First-principles data

With HSE06 hybrid DFT, we obtain for WRuCoPd intermetallic [Pmmm] (remark: without LO-TO splitting) a highest-frequency Γ mode without LO–TO splitting of 255 1/cm.